Calculated properties

[DFT (LDA)] CsCl-type PdIn: volume per atom = 16.6 Å3/atom
[DFT-r2SCAN] Ti4NiSi in P4/mcc: largest atomic magnetic moment = 0.46 μB, magnetic polarization J = 0.00 T, Fermi-level spin polarization magnitude = 0.00 %, energy of the lowest non-ferromagnetic order relative to the ferromagnetic state = -9 meV per magnetic atom
[DFT-r2SCAN] Hf3W3Tc3Zn in P4mm: net spin moment = 0.00 Bohr magnetons per atom
[DFT-HSE06] Rb2MgBr4 in I4/mmm, no. 139: calculated minimum direct band gap = 5.29 eV
[DFT-r2SCAN] Na2Zr2Sb2O in I4/mmm, no. 139: volume per atom = 23.1 Å3/atom
[DFT-r2SCAN] VPd2 in Pnma, no. 62: compression modulus = 173 GPa
[DFT-HSE06] Ca2RuO5 in P2_1/c, no. 14: calculated minimum direct band gap = 1.38 eV, crystal density = 4.34 g/cm³
[DFT-r2SCAN] Ti2Fe3Sb in P-3m1, no. 164: compression modulus = 99 GPa
[DFT-r2SCAN] Zr5Co2Pd13 in P4/m: calculated band gap = 0.00 eV
[DFT-r2SCAN] Li12La3As7 in P1: formation energy from the elements = -1.08 eV atom⁻¹
[r2SCAN+rVV10] YNbPd2Se5 in Pmm2, no. 25: volume per atom = 22.3 Å3/atom
[DFT-r2SCAN] Ni5Ga2P in Pbam, no. 55: net spin moment = 0.00 Bohr magnetons per atom